Calculated properties

Formula, Space group, Case, Theory, Remark, Result, measured
Pu2O2Se, P-3m1, -, MACE-MPA-0 (machine-learned potential), -, energy of formation -2.85 eV/atom, -
LiNbO3-type ZnTiO3, R3c, -, hybrid DFT (HSE06), -, theoretical smallest direct gap 4.651 eV, ZnTiO3 (R-3): band gap = 3.06 eV
V3CdN2, P63/mmc, -, DFT (r2SCAN), -, energy of formation -0.84 eV/atom, -
Co10CuPd, P-6m2, -, TM, -, density of states within about 0.4 eV of the Fermi level 0.864 states/eV per atom; spin polarisation near the Fermi level -61.89 %; largest spin moment on one atom 1.769 μB, -
Co2Pt7, P-31m, -, LDA+SOC, -, "density of states within about 0.2 eV of the Fermi level 1.246 states/eV per atom; largest spin moment on one atom 1.886 μB; largest orbital moment on one atom, in size 0.102 μB", -
Al6PSb5, Pmmm, -, hybrid DFT (HSE06), doubtful: it includes the strain energy of another functional's geometry, energy of formation 0.19 eV/atom, -
Ba2Lu2Se5, Ima2, -, DFT (r2SCAN), -, theoretical smallest direct gap 2.094 eV, -
Nb2Cu, P63/mmc, -, mBEEF, -, volume 15.6 Å³/atom, -
RbNa2Bi, Pmmn, -, DFT (PBEsol), -, bulk modulus 12 GPa, -
UReB3, P63/mmc, +2.4% [11-20] uniaxial strain, hybrid DFT (HSE06), "doubtful: the average over energy may be far from the value at the Fermi level itself, and can even change the other way", density of states within about 0.2 eV of the Fermi level 0.293 states/eV per atom, -
Ba2AgAu4Sb3, P-4m2, +2.25% [110] uniaxial strain, DFT (r2SCAN), -, volume 26.1 Å³/atom, -
Nb3CoNi2Si3, P3m1, biaxially strained by -0.5% in the (0001) plane, PET-OMat-S (machine-learned potential), -, volume 15.3 Å³/atom, -